Calculated properties

Li5AlSi2O8 in Pc, monoclinic was studied in r2SCAN+rVV10, where its ΔEf equals -2.82 eV/atom.
Within r2SCAN+rVV10, CuPt(CN)4 in Cmcm, orthorhombic is found to have a total magnetic moment per atom of 0.00 μ_B/atom.
ZrNi4Ge2 in P42/mnm, tetragonal was studied in r2SCAN, where its total magnetic moment per atom equals 0.00 μ_B/atom.
MnAlSi in I4mm, tetragonal was studied in r2SCAN, where its dE_g/dT near 300 K (fixed lattice, r2SCAN phonons) equals -0.198 meV/K.
Within r2SCAN+rVV10, from the elastic constants, Y2ZrN in Immm, orthorhombic is found to have a longitudinal elastic wave velocity of the polycrystalline aggregate of 4.83 km/s, a polycrystalline transverse sound velocity of 2.40 km/s and a Debye temperature (TD) derived from the elastic tensor of 258 K.
Mg2HgZn2Se5 in I-4m2, tetragonal was studied in the study of doping limits (r2SCAN+rVV10, against HSE06's band edges), where its upper limit of the Fermi level under n-type doping, measured down from the CBM equals 0.19 eV and its Fermi-level limit for hole doping, measured upward from the top of the valence band equals -0.01 eV.
The point defect Ni_{Sn} in ZnIn2SnO6 in R3, rhombohedral was studied in r2SCAN, against HSE06's band edges, where its donor ionisation energy (EC − ED) equals 2.12 eV, its energy of the defect's acceptor level (E_VBM = 0) equals 2.43 eV and its deepest defect transition level, from the nearer of the VBM and CBM equals 0.85 eV.
Within r2SCAN+rVV10, HgCd2S3 in Cc, monoclinic is found to have a ΔEf of -0.59 eV/atom.
Gd15Cu16ScO48 in R3, rhombohedral was studied in HSE06 (remark: the magnetic order is undecided), where its maximum magnetic moment on an individual atom equals 6.88 μB and its magnetization equals 0.09 T.
Within r2SCAN, Ti6NiC4 in C2/m is found to have an area-weighted mean surface energy from the Wulff construction of 1.797 J/m^2, a percentage area of the main crystallographic form in the equilibrium habit of 46 %, a flatness of the equilibrium crystal shape of 1.24, an equilibrium crystal shape (ECS) elongation of 1.03, a Wulff shape sphericity Ψ of 0.87 and a formation energy E_f of 5 nm NPs of -0.526 eV/atom.
Within r2SCAN, a (112)-oriented Zr4CuP surface in P4/mcc, tetragonal is found to have a surface energy of 1.79 J/m^2.
Within r2SCAN, Ta5W in C2/m is found to have a total magnetic moment per atom of 0.00 μ_B/atom.
An isolated Ir solute atom in Mo4N3 in Imm2, orthorhombic was studied in r2SCAN, where its enthalpy of dissolution per Ir atom equals 1.57 eV, its solution energy of Ir at the solubility limit equals 2.25 eV and its Ir solute misfit volume ΔV equals 0.8 Å3.
a (112)-oriented Pt6AlSn surface in P4/mmm, tetragonal was studied in r2SCAN, where its surface energy equals 1.64 J/m^2.
Within r2SCAN, Zn2Ga2O5 in R3m, rhombohedral is found to have a bulk modulus of 184 GPa.
Within r2SCAN+rVV10, a (103)-oriented Dy3Sb2Se surface in Immm, orthorhombic is found to have a surface energy of 0.74 J/m^2.